| Formula | Symmetry | System | Functional | Remark | Free-to-bound emission linewidth at 0 K (hole capture in charge state -2) [eV] |
|---|---|---|---|---|---|
| monoclinic HfO₂ | P2₁/c | pair made of H in an interstitial position and N in an interstitial position, net spin 1 μB at charge -1 and 0 μB at charge -2, in a metastable form at charge -2 | HISS | one charge is never the lowest (negative U); the same atoms are lower as another defect; the host also self-traps holes; such values missed their lab check | 0.56 |